DFT results

[DFT-r2SCAN] BaAuSeF in Cmme: Au NQCC (absolute value) = 513 MHz, Au NQR frequency ν_NQR (highest line) = 275 MHz
[DFT-r2SCAN] NiIr3B3 in R-3: Ir NQCC (absolute value) = 283 MHz, Ir NQR frequency ν_NQR (highest line) = 158 MHz
[DFT-r2SCAN] Ru5IrGa6 in Immm, Ir-193 Moessbauer spectrometry: Ir Mössbauer ΔEQ = -0.29 mm/s, principal component of the electric field gradient at the iridium site = -1.68 ×10²¹ V/m², iridium electric field gradient (EFG) asymmetry parameter = 0.84
[DFT-r2SCAN] LaIr2PdAl4 in R-3m: Ir NQCC (absolute value) = 59.2 MHz, Ir NQR frequency ν_NQR (highest line) = 29.6 MHz